Q: What does r2SCAN+D3(BJ) give for W3TaSe8 (Imm2, No. 44)?
A: The E_form is -0.7 eV per atom.

Q: What does PET-MAD-S 1.6 (machine-learned potential) give for HgAg2GeSe2Te2 (P1, No. 1)?
A: The E_form is -0.1 eV per atom.